{"compound": "Sr32TaV7N32", "space_group": "P1", "method": "HSE06", "calculated energy gap [eV]": 0.58}